{"compound": "bare rutile TiO2(110)", "system": "ordered monolayer of the thiol C18H38S (R-SH → RS* + H*, R = octadecyl, H* on a surface anion), surface density 3.49 molecules per nm², 2 in each cell", "method": "BEEF-vdW on rev-vdW-DF2 geometries", "remark": "not checked against measurements; sensitive to the slab's thickness; protons moved, so the layer isn't quite the equation's product", "reaction energy per molecule relative to the uncoated surface and gas-phase molecules (negative = favorable) [eV]": -1.50}